DFT-r2SCAN predicts that C14 YRu2 has a crystal density of 9.14 g cm⁻³, an energy relative to the most stable decomposition products of -123 meV/atom and a cohesive energy E_c of 5.89 eV atom⁻¹.

DFT-r2SCAN predicts that Cu7AsS6 (P213) has a crystal density of 5.11 g cm⁻³, an energy relative to the most stable decomposition products of 103 meV/atom and a cohesive energy E_c of 3.60 eV atom⁻¹.

DFT-PBEsol gives ZrNbSn (I4/mmm, tetragonal) a crystal density of 8.12 g cm⁻³, an energy relative to the most stable decomposition products of 11 meV/atom and an electronic DOS g(E_F) of 0.53 per eV per atom.

DFT-r2SCAN gives Ni12Pt2Si7 (P-6, hexagonal) a crystal density of 8.88 g cm⁻³, an energy relative to the most stable decomposition products of 30 meV/atom, a cohesive energy E_c of 5.29 eV atom⁻¹ and an electronic DOS g(E_F) of 0.24 per eV per atom.